1. P for Si in the film (site 1, with 2 Ti and 4 Si as neighbours) at a contact of amorphous Ti0.50Si0.50 on Si, sample 6: r2SCAN (our DFT code, on VASP's structure) segregation energy from the bulk -0.53 eV, shift of the electron barrier -0.106 eV
2. a-Ti0.50(Si,Ge)0.50/Si0.5Ge0.5 (contact sample 22, dopant: P on Ge, plane 5, site 3, NN: 2 Ge, 2 Si): r2SCAN (VASP, unrelaxed) segregation energy from the bulk -0.23 eV, shift of the electron barrier -0.860 eV
3. B for Si in plane 3 (site 3, with 4 Si as neighbours) at a contact of amorphous Ti0.50Si0.50 on Si, sample 7: HSE06 (our DFT code, unrelaxed) segregation energy from the bulk -0.58 eV, shift of the electron barrier 0.540 eV